Simulation summary

At the r2SCAN+rVV10 level, 2D SnSe (monolayer, SnS prototype) (+4% equibiaxial strain, relaxation seeded with a polar structure) (remark: not checked against measurements) shows an armchair lattice parameter aac of 4.661 Å, a lattice constant along the zigzag direction of 4.343 Å, a distance between the top and bottom atomic planes of 2.84 Å, a ferroelectric displacement of the metal atoms in the armchair direction of 0.509 Å, an in-plane electric polarisation (P_2D) of 335 pC/m and a Z_eff per metal atom over its polar displacement of 4.2 e.
At the r2SCAN+rVV10 level, the SnS monolayer (SnS structure type) (-1% equibiaxial strain, relaxation seeded with a polar structure) (remark: not checked against measurements) shows an armchair lattice parameter aac of 4.293 Å, a lattice constant along the zigzag direction of 3.925 Å, a distance between the top and bottom atomic planes of 3.01 Å, a ferroelectric displacement of the metal atoms in the armchair direction of 0.398 Å, an in-plane electric polarisation (P_2D) of 334 pC/m and a Z_eff per metal atom over its polar displacement of 4.4 e.